With PBE0-D3(BJ)//ωB97X-D3(BJ), we obtain for the gas-phase dissociative ionization e⁻ + Cu(Me-amd)2 → Cu(Me-amd) + Me-amd⁺ (rearranged) + 2 e⁻ (Me-amd: N,N'-dimethylacetamidinato) (remark: not checked against measurements) a thermochemical threshold at 0 K of 11.13 eV.